Simulation summary

Task: estimate the r2SCAN+rVV10 result for an N atom (in C2H6N; bonded to 2 C, and to 2 Mo of the surface) of the adsorbed product of the step SiMe3(NMe2) → SiMe3* + NMe2* on bare Mo(110) (coverage 0.89 per nm²) (remark: the product may have lower forms).
Answer: N-C bond distance 1.47 Å, length of the N-Mo bond to the substrate 2.21 Å and z − z(top heavy atom of the adsorbate-free surface) 1.8 Å

Task: estimate the r2SCAN+rVV10 result for W3/Cu(111) (lowest in energy among the flat-lying isomers).
Answer: shortest intracluster W–W distance 2.35 Å, closest contact with a surface Cu atom 2.50 Å, overall charge state of the cluster from Bader charge analysis 0.66 e, net spin magnetization of the cluster by Hirshfeld partitioning 0.0 Bohr magnetons and E_adh (vs. isolated cluster at its as-adsorbed geometry, positive if bound) 8.20 eV

Q: What does ωB97M-V//ωB97X-D3(BJ) give for the gas-phase dissociation AlCl2(NMe3)⁻ → AlCl(NMe3) + Cl⁻ (remark: not checked against measurements)?
A: The ΔE of dissociation at 0 K is 1.47 eV.

Q: What does r2SCAN on r2SCAN+rVV10 geometries give for an S atom (bonded to C, and to Si of the surface) of intact adsorbed COS on uncovered (111) face of CoSi2 with a terminal silicon–cobalt–silicon trilayer (at a coverage of 0.91/nm²) (remark: at best metastable, as a reacted form is lower)?
A: The ground-state Bader charge of S is -0.34 e, the Q_Bader of S (final state, incl. core-hole charge) is -0.33 e and the screening electrons gained by the adsorbate with the core hole (Bader count, which overstates charge transfer) is 0.72.

Task: estimate the r2SCAN+rVV10 result for a surface W atom (bonded to 10 W, and to Cl of the adsorbate; level with the adsorbate-free surface's top heavy atom; one of 4 alike) beside reacted TiCl4 (split into Cl2Ti (on W) and 2 × Cl (on W)) on pristine W(110) (at a coverage of 0.88/nm²) (remark: other products may be lower).
Answer: shortest W-W bond distance 2.68 Å, upper end of the W–W bond-length range 3.18 Å and surface–adsorbate W–Cl bond length 2.49 Å

Q: What does HSE06 on r2SCAN+rVV10 geometries give for column-ordered In-substituted AlN (8.33% of cations, whole columns along c) in the layered hexagonal structure with the buckling fixed at zero (no applied stress or strain, modeled with an Al44In4N48 cell) (remark: not checked against measurements)?
A: The energy referenced to the wurtzite polymorph is 288.1 meV per formula unit.

Q: What does LC-ωPBE-D3(BJ)/SMD//B3LYP-D4 give for the aqueous cleavage of the Zn-O bond of Zn(OH)(H2O)2-OZn(OH)(H2O)2 (a cluster model of an oxide of In, Ga, Zn or Sn, such as IGZO or ITO) by H2PO4⁻ (3 further explicit waters, etchant at 1 mol/L, a path on which the metal first binds the new group) (remark: this method missed its lab check; includes the metal's uptake of water; the metal may hold too few waters; forms with a further bridge, which can be much lower, were left out)?
A: The G(reactant complex) − G(separated reactants) at 25 °C is -29.0 kJ mol⁻¹, the G_rel of the 1st TS (forming Zn–O bond, 25 °C, zero at separated reactants) is -14.9 kJ mol⁻¹, the relative Gibbs energy of intermediate 1 (bond intact, new group other than H2O on the metal center, 25 °C, separated reactants = 0) is -40.7 kJ mol⁻¹, the G(INT2) − G(separated reactants) at 25 °C (bond intact, new non-aqua ligand on the metal) is -38.0 kJ mol⁻¹, the G(TS3, Zn-O breaking) − ΣG(isolated reactants) at 25 °C is -14.7 kJ mol⁻¹ and the G_rel of the product complex (25 °C, reference: infinitely separated reactants) is -35.9 kJ mol⁻¹.

Q: What does ωB97X-D3(BJ) give for the homogeneous gas reaction WCl6 + H → WCl5 + HCl (abstraction by H)?
A: The entropy change of the reaction at 298 K and 1 bar is 63.6 J/(mol K) and the ΔZPE_rxn is 13.7 kJ mol⁻¹.

Q: What does transition-state theory on RPBE//r2SCAN+rVV10 give for the reaction MoO2Cl* → MoO2* + Cl* (further dissociation; following MoO2Cl2 → MoO2Cl* + Cl*; the grafted Mo is bonded to two O of the surface) on bare anatase TiO2 (101) slab (slab model with a 1.16 nm² lateral cell) (remark: not checked against measurements)?
A: The log10 of k in 1/s for the activated step at a temperature of 100 °C is -5.9, the log10 of k in 1/s for the activated step at a temperature of 200 °C is -2.1, the log10 of k in 1/s for the activated step at a temperature of 300 °C is 0.3 and the log10 of k in 1/s for the activated step at a temperature of 400 °C is 2.1.

Task: estimate the LAK on r2SCAN geometries result for an O atom (neighbours Ga at 1.86 Å (which has 4 O), Zn at 2.14 Å (5 O), In at 2.24 Å (5 O), In at 2.27 Å (5 O); 3.03 Å from the defect) at an O vacancy (charge +1; the missing O was bonded to 3 In; nearest metals In at 1.8 Å, In at 2.3 Å, In at 2.7 Å, In at 3.8 Å and In at 3.9 Å) in a-InGaZnO (In:Ga:Zn = 4:1:1) (remark: not checked against measurements; a learned potential made the glass; it may ionize in a larger cell; this form is never the stable one in HSE06).
Answer: A_iso(¹⁷O) -82.0 MHz, ¹⁷O hyperfine tensor eigenvalue closest to zero -72.0 MHz, ¹⁷O hyperfine principal value (intermediate in magnitude) -72.0 MHz and largest-magnitude principal value of the ¹⁷O hyperfine tensor -102 MHz

Task: estimate the harmonic transition-state theory on rev-vdW-DF2 result for the reaction Ta((CH3)3CN)(NH2)* → Ta((CH3)3CN)(NH)* + H* on N-terminated ε-TaN(10-11) (remark: this method missed its lab check on barriers; the barrier may be too low, as DFT didn't follow the whole path).
Answer: base-10 logarithm of the forward reaction rate constant in s⁻¹ at 200 °C 2.3, base-10 logarithm of the forward reaction rate constant in s⁻¹ at 300 °C 4.2, base-10 logarithm of the forward reaction rate constant in s⁻¹ at 400 °C 5.5 and log10 of the reverse rate coefficient in s⁻¹ per surface site at 300 °C, for unit coverages of the reacting species -2.5

Q: What does HSE06 ΔSCF on r2SCAN+rVV10 geometries give for a Cl atom (bonded to Al, and to Hf of the surface) of intact adsorbed AlMe2Cl on pristine (-111) facet of m-HfO2 (at a coverage of 0.76/nm²) (remark: not checked against measurements)?
A: The core-level Cl 2p3/2 binding-energy shift (relative to Cl bonded to Al in gaseous AlMe2Cl) is -1.03 eV.

Task: estimate the transition-state theory on rev-vdW-DF2//r2SCAN+rVV10 result for bis(ethylcyclopentadienyl)ruthenium adsorbed on a full inhibitor layer of (dimethylamino)dimethyl(3,3,3-trifluoropropyl)silane (bound by SiMe2(C2H4CF3)(NMe2) + H* → SiC5H10F3* + C2H7N; 0.7 per nm²) on SiOCH, modeled as methylated amorphous SiO2 with 2.8 Si-CH3 and 1.4 OH per nm² (1.45 nm² of surface per supercell) (remark: not checked against measurements; one patch of a glass that a learned potential made; the slab may have a lower form; with estimated vibrations).
Answer: activation energy for molecular desorption from the Arrhenius equation at 250 °C 0.56 eV, log10(k_des/s⁻¹) for molecular desorption at 150 °C 11.6 and log10(k_des/s⁻¹) for molecular desorption at 250 °C 12.9

Task: estimate the DFT (r2SCAN) result for an O atom (bonded to 3 In and 1 Zn; 2.86 Å from the defect) at an O vacancy holding one H (charge +1; as H on metal; the missing O was bonded to 1 In, 1 Ga and 2 Zn; nearest metals Ga at 1.9 Å, In at 2.3 Å, Zn at 2.6 Å, Zn at 3.1 Å and In at 3.6 Å) in amorphous form of InGaZnO4 (remark: not checked against measurements; a learned potential made the glass; includes a lasting rearrangement of the glass; without the cell's charged background, about 0.2 eV higher per unit of positive charge; with the core hole its sign may differ).
Answer: initial-state O 1s core-level binding energy shift relative to the O average in the defect-free film -0.48 eV and initial-state O 1s core-level shift (CLS) from the same atom's binding energy in the pristine structure -0.08 eV

Task: estimate the hybrid DFT (HSE06) result for wurtzite Al0.67Sc0.33N with Mg on 4.17% of the cation sites and Hf on 4.17% of the cation sites (stress-free, one quasi-random Al28Sc16Hf2Mg2N48 cell, single domain) (remark: not checked against measurements).
Answer: piezoelectric modulus e33 2.72 C/m2, piezoelectric modulus e31 -0.73 C/m2, piezoelectric modulus e15 -0.22 C/m2 and e31,eff of a substrate-clamped thin film -2.69 C/m2

Q: What does HSE06 on r2SCAN+rVV10 geometries give for cubic zinc-blende AlN with 8.33% of the cations substituted by Ca and 8.33% by Hf (no applied stress, one SQS realization with cell contents Al40Ca4Hf4N48) (remark: this method missed its lab check)?
A: The computed energy gap (counting any defect levels) is 3.11 eV.

Task: estimate the ωB97M-V/SMD//B3LYP-D4 result for the aqueous cleavage of the Si-N bond of Si(NH2)3-N(CH3)2 (a cluster model of SiCN) by water (helped by H3PO4) (3 further explicit waters, etchant at 1 mol/L, associative path) (remark: this method missed its lab check; probably overstates the barrier, as another protonated group would leave first; ωB97M-V's Si-N barriers are far below those from measured etch rates).
Answer: gas-phase electronic component of the free-energy barrier at 25 °C -89.5 kJ mol⁻¹, contribution of implicit solvation to the free energy of activation at 25 °C 184.7 kJ mol⁻¹, vibrational zero-point term in the activation Gibbs energy at T = 25 °C -13.5 kJ mol⁻¹, finite-temperature enthalpy correction to the Gibbs free energy barrier (without ZPVE) at 25 °C 2.1 kJ mol⁻¹ and −TΔS contribution to ΔG‡ at 25 °C -4.4 kJ mol⁻¹

Task: estimate the ωB97M-V without VV10//ωB97X-D3(BJ) result for gaseous CH2tBu (name: neopentyl radical).
Answer: magnitude of the dipole moment 0.29 D

Task: estimate the DFT (r2SCAN) result for interstitial N in beta-Si3N4 (P63/m) (charge -1, on the N site with 3 Si at 1.73 to 1.74 Å) (remark: such values missed their lab check).
Answer: N 1s binding energy shift relative to defect-free bulk in the initial-state approximation (single atom 0.0 Å from the defect centre) -0.63 eV, N 1s binding energy shift relative to defect-free bulk in the initial-state approximation (single atom 1.5 Å from the defect centre) -0.48 eV, N 1s binding energy shift relative to defect-free bulk in the initial-state approximation (single atom 2.3 Å from the defect centre) -1.06 eV, N 1s binding energy shift relative to defect-free bulk in the initial-state approximation (single atom 2.5 Å from the defect centre) -0.83 eV, initial-state N 1s core-level binding-energy shift relative to the perfect crystal (single atom 2.7 Å from the defect center, lower value of the 2 inequivalent sites at that distance) -0.76 eV and initial-state ΔEB(N 1s) w.r.t. perfect crystal (avg. of 2 atoms at r = 2.7 Å from defect center, higher-valued of 2 site types at this r) -0.55 eV

Task: estimate the optB86b-vdW on r2SCAN geometries result for Mn impurity in HfN (Fm-3m, no. 225) (element-rich limits at μi = μi(pure element) or where a vacancy formation energy reaches zero, other compounds neglected) (remark: the same calculation in r2SCAN missed its lab check).
Answer: Hf-rich equilibrium activation enthalpy of diffusion via V_Hf, with its most stable site as the zero of energy 5.03 eV, Hf-rich equilibrium activation enthalpy of diffusion via V_N, with its most stable site as the zero of energy 3.73 eV, N-rich equilibrium activation enthalpy of diffusion via V_Hf, with its most stable site as the zero of energy 3.37 eV and N-rich equilibrium activation enthalpy of diffusion via V_N, with its most stable site as the zero of energy 8.71 eV

Q: What does r2SCAN+rVV10//rev-vdW-DF2 give for NiO (R-3m) (remark: open d shells are described poorly without a U; only collinear orders in a small cell were searched)?
A: The M_tot per f.u. is 0.00 Bohr magnetons and the highest magnetic moment on any atom is 1.56 Bohr magnetons.
When it is measured, the ordered moment is 1.8 μB (NaCl type, rhombohedrally distorted, for Ni).

Task: estimate the PBEsol + dilute-defect thermodynamics result for Mo3Si (Pm-3n, no. 223) (0.2 atomic percent excess molybdenum) (remark: the same calculation in r2SCAN missed its lab check on diffusion in compounds).
Answer: effective activation energy for Mo vacancy-mediated diffusion at 300 °C (formation + migration) 3.93 eV, effective activation energy for Si vacancy-mediated diffusion at 300 °C (formation + migration) 6.11 eV, Arrhenius activation energy of Mo antisite-vacancy pair diffusion at 300 °C, including defect formation and migration 5.53 eV, Arrhenius activation energy of Si antisite-vacancy pair diffusion at 300 °C, including defect formation and migration 7.76 eV, effective activation energy for divacancy-mediated diffusion at 300 °C (formation + migration) 6.16 eV and Ea = E_f + Em for diffusion by the Mo interstitial mechanism at 300 °C, effective value 7.84 eV

Task: estimate the ωB97M-V//ωB97X-D3(BJ) result for the gas-phase dissociation MoCl(PMe3)2 → Mo(PMe3)2 + Cl (remark: not checked against measurements).
Answer: bond dissociation energy D_0 4.89 eV

Q: What does r2SCAN ΔSCF on r2SCAN+rVV10 geometries give for an Al atom (bonded to 3 H and N, and to 2 Ni and Si of the surface) of intact adsorbed AlH3(NMe3) on bare NiSi(010), in the setting Pnma, whose b is the shortest axis (coverage 0.89 per nm²) (remark: its lab check passed, but had no case like this; the thin slab distorts; the surface is metastable, as it has a lower form; its calibration, in a metal, may not carry over; at best metastable, as a reacted form is lower)?
A: The Al 2p3/2 binding energy (referenced to the Fermi level, calibrated to one measured line) is 73.88 eV.

Task: estimate the r2SCAN+rVV10 result for RuO4 adsorbed on a full inhibitor layer of HCOOH (bound by HCOOH → CHO2* + ½ H2; 5.6 per nm²), less one molecule per cell, on TiN(100) (clean surface) (1.78 nm² of surface per supercell).
Answer: minimum O(molecule)–Ti(surface) distance 1.76 Å, z-position of the precursor Ru relative to the top heavy atom of the undisturbed layer 0.8 Å and net Bader charge of the adsorbed molecule -1.52 e

Q: What does r2SCAN+rVV10 give for HBr-covered MgO(100) (0.7 HBr/nm², initially bare) (periodic surface cell, 1.41 nm² in area)?
A: The highest occupied state of the slab's upper half relative to the vacuum level is -6.16 eV and the local LUMO energy in the slab's upper half (vacuum level as zero) is -1.73 eV.

Q: What does DFT (r2SCAN) give for the 12 O atoms (those within 4 Å of the defect) at an O vacancy (charge +2; the missing O was bonded to 4 In; nearest metals In at 2.1 Å, In at 2.2 Å, In at 2.6 Å, In at 2.9 Å and In at 3.5 Å) in amorphous In-Ga-Zn oxide (In:Ga:Zn = 2:1:1) (remark: not checked against measurements; a learned potential made the glass; without the cell's charged background, about 0.2 eV higher per unit of positive charge)?
A: The mean initial-state chemical shift in O 1s binding energy with respect to the same sites in the defect-free host is 0.08 eV.

Q: What does ωB97M-V//ωB97X-D3(BJ) give for the gas-phase dissociative ionization e⁻ + Sb(OMe)3 → Sb(OMe)2⁺ + OCH3 + 2 e⁻ (remark: not checked against measurements)?
A: The 0 K thermochemical limit for the reaction is 10.20 eV.

Task: estimate the PBEsol ΔSCF on r2SCAN+rVV10 geometries result for a C atom (in C2F3O2; bonded to 3 F and C) of reacted CF3COOH (split into C2F3O2 (on Zr) and H (on O)) on hydroxylated monoclinic ZrO2(-111), with 4.5 bridging OH per nm² (coverage 0.75 per nm²) (remark: its lab check passed, but had no case like this; other products may be lower; less sure, as electrons probably drifted into a level that the hole pulls down).
Answer: C 1s binding energy (referenced to the vacuum level of the adsorbate-free surface, calibrated to one measured line) 297.23 eV

Task: estimate the DFT (r2SCAN) result for NiAl (Pm-3m, no. 221) (under uniaxial tension along [211], all other stress components relaxed).
Answer: stiffness of the softest long-wavelength acoustic mode at a tensile strain of 17.5% 13.9 GPa

Task: estimate the scalar-relativistic r2SCAN result for an isolated pair of neutral Rb and Hf atoms (lowest electronic state found).
Answer: highest occupied one-electron energy level at an internuclear separation of 1.4 Å -3.19 eV, highest occupied one-electron energy level at an internuclear separation of 1.5 Å -3.10 eV, highest occupied one-electron energy level at an internuclear separation of 1.6 Å -3.12 eV, highest occupied one-electron energy level at an internuclear separation of 1.8 Å -2.89 eV, highest occupied one-electron energy level at an internuclear separation of 2 Å -2.63 eV and highest occupied one-electron energy level at an internuclear separation of 2.2 Å -2.53 eV

Q: What does PBEsol on rescaled r2SCAN geometries give for a free-standing 1.06 nm diameter [100] nanowire of Ta (Im-3m) (16 atoms per repeat) (remark: not checked against measurements; run without spin, though it may be magnetic)?
A: The per-atom excess energy E_exc vs. bulk (0 K) is 1.151 eV/atom and the surface excess energy based on nominal area at 0 K is 2.73 J m-2.